Cd5HgS3Se3 in P3m1, No. 156, Hg-site Li, on 1 of 4 sublattice sites; r2SCAN+rVV10 (remark: doubtful); cell spin magnetic moment 0.415 μB; largest single-site spin moment (m_max) 0.079 μB
Cd2Zn3S2Se3 in Cm, No. 8, neutral missing Zn atom (next to 3 S and 1 Se), periodic cell with 30 atoms; r2SCAN meta-GGA (remark: doubtful: the moment doesn't fit the electron count, so bands are partly filled on this k-mesh); cell spin magnetic moment 1.068 μB; largest single-site spin moment (m_max) 0.183 μB
tetragonal H6PNO4, N-site Si, on 1 of 4 sublattice sites; DFT (PBEsol); cell spin magnetic moment 1 μB; largest single-site spin moment (m_max) 0.096 μB
rock-salt MgSe in Fm-3m, No. 225, Se-site C, on 1 of 27 sublattice sites; LC-ωPBE; cell spin magnetic moment 2 μB; largest single-site spin moment (m_max) 0.714 μB
ScVF6 in Fm-3m, No. 225, neutral missing vanadium atom, periodic cell with 32 atoms; r2SCAN meta-GGA; cell spin magnetic moment 3.001 μB; largest single-site spin moment (m_max) 0.921 μB
U2Ir2Sn in P4/mbm, No. 127, Sn-site In, doped with 25% indium; r2SCAN meta-GGA (remark: doubtful); cell spin magnetic moment 13.58 μB
Cu2CdSiS2Se2 in C2, No. 5, Cd-site Sb, on 1 of 4 sublattice sites; r2SCAN meta-GGA (remark: doubtful: the moment doesn't fit the electron count, so bands are partly filled on this k-mesh); cell spin magnetic moment 0.778 μB; largest single-site spin moment (m_max) 0.258 μB
rhombohedral LaGaO3, Ga-site Te, on 1 of 6 sublattice sites; r2SCAN meta-GGA; cell spin magnetic moment 1 μB; largest single-site spin moment (m_max) 0.326 μB
K2HSBr in P21/m, No. 11, K-site Ba (7-fold site), on 1 of 12 sublattice sites; SOGGA (remark: doubtful: the moment doesn't fit the electron count, so bands are partly filled on this k-mesh); cell spin magnetic moment 0.887 μB; largest single-site spin moment (m_max) 0.037 μB
CdI2-type SiS2, Si-site Ru, on 1 of 9 sublattice sites; DD-r2SCANH; cell spin magnetic moment 2 μB; largest single-site spin moment (m_max) 1.317 μB
LiBa4Sb3O12 in Im-3m, No. 229, Ba-site Y, on 1 of 8 sublattice sites; r2SCAN meta-GGA (remark: doubtful); cell spin magnetic moment 0.404 μB; largest single-site spin moment (m_max) 0.017 μB
ScOI, O-site F (site 2 of 2) in a sheet, on 1 of 8 sublattice sites; r2SCAN meta-GGA (remark: doubtful: the moment doesn't fit the electron count, so bands are partly filled on this k-mesh); cell spin magnetic moment 0.778 μB; largest single-site spin moment (m_max) 0.135 μB
Na2GeS3 in P21/c, No. 14, S-site As (5-fold site), on 1 of 12 sublattice sites; r2SCAN meta-GGA; cell spin magnetic moment 1 μB; largest single-site spin moment (m_max) 0.391 μB
antifluorite Li2O, Li-site Sc, on 1 of 32 sublattice sites; rSCAN; cell spin magnetic moment 2 μB; largest single-site spin moment (m_max) 0.554 μB
AlB4N5 in Imm2, No. 44, neutral missing Al atom, periodic cell with 50 atoms; DFT (PBEsol); cell spin magnetic moment 1 μB; largest single-site spin moment (m_max) 0.248 μB
Ga4Al4Te3Se5 in P3m1, No. 156, Te-site P (site 1 of 3), on 1 of 9 sublattice sites; HSE06+D3(BJ) (remark: doubtful); cell spin magnetic moment 0.500 μB; largest single-site spin moment (m_max) 0.139 μB